Formula & Space group & Case & Functional & Remark & Isotropic ²⁹Si hyperfine coupling a [MHz] & Axial ²⁹Si hyperfine coupling b (A∥ = a + 2b) [MHz] \\
\hline
diamond cubic Si & Fd-3m & interstitial vanadium (V, which isn't a vacancy), charge +2, spin 3/2, about Td symmetry, nucleus: Si with 4 Si at 2.35 to 2.36 Å, 5.96 Å from the atom with the most spin, mean of 12 alike & HSE06 hybrid DFT & the isotropic part lacks core polarization & -0.95 & -0.15 \\
alpha-quartz SiO2 & P3221 & Al on Si's site next to F on O's site, charge -1, spin 1/2, about C1 symmetry, nucleus: Si with 3 O at 1.63 to 1.65 Å, with the most spin & PBEsol on HSE06 geometries & this charge is never the stable one; the isotropic part lacks core polarization & -1166 & -45.3 \\
β-Si$_3$N$_4$ & - & point defect $\mathrm{P_{Si}}$, charge 0, spin 1/2, about C1 symmetry, nucleus: Si with 4 N at 1.73 to 1.79 Å, 2.59 Å from the atom with the most spin & r2SCAN on HSE06 geometries & this charge is never the stable one; the isotropic part lacks core polarization & -2.55 & -8.69 \\
3C-SiC & F-43m, No. 216 & $\mathrm{Va_{C}}$–$\mathrm{Va_{C}}$ pair, 3C polytype, charge +1, spin 1/2, about Cs symmetry, nucleus: Si with 3 C at 1.87 to 1.91 Å and 1 Si at 2.63 Å, with the most spin, mean of 2 alike & PBEsol on HSE06 geometries & the isotropic part lacks core polarization & -163 & -21.8 \\